Computed values

AuV5 in Cmmm, #65; HSE06 (remark: doubtful: it includes the strain energy of another functional's geometry); formation energy from the elements: -0.05 eV per atom
Sr2CaSe3 in Cmcm; HSE06; formation energy from the elements: -2.11 eV per atom